DFT (r2SCAN) predicts that monoclinic BaGa2AsH2 (Cm) has a calculated Kane energy at the minimum direct band gap of 5.77 eV and a calculated energy of the absorption threshold above the fundamental gap of 0.05 eV.
DFT (r2SCAN) predicts that CrVO4-type indium phosphate (Cmcm) has a calculated Kane energy at the minimum direct band gap of 0.13 eV.